Computed values

Compound	Symmetry	Method	Remark	Result
VMo₂N₅	Cmcm	r2SCAN+rVV10	-	E_f -0.45 eV per atom
Be₂PN₃	Cmc2₁	TASK	-	calculated difference between the minimum direct gap and the fundamental gap with the TASK functional 0.20 eV
h-yttrium indium oxide	-	DFT-r2SCAN	-	net spin moment 0.00 μB/atom
MoSi2-type Au₂Al	-	DFT-r2SCAN	-	shear modulus μ 30 GPa; E-modulus 85 GPa
Zr6Pd2Ag	I4/mmm	DFT-r2SCAN	-	ρ_calc 7.83 g/cc; E_coh per atom 5.39 eV per atom; DOS at E_F 0.533 per eV per atom
BaLa₆Al₂ThN₆	Amm2	DFT-r2SCAN	the magnetic order is undecided	maximum atomic magnetic moment μ_max 0.08 Bohr magnetons; abs(P(E_F)) 12 %
As₂SeS₂ (100)	C2/m	r2SCAN+rVV10	-	ionization potential 5.54 eV
Zn2Al2Se5	C2	HSEsol	-	net spin moment 0.00 μB/atom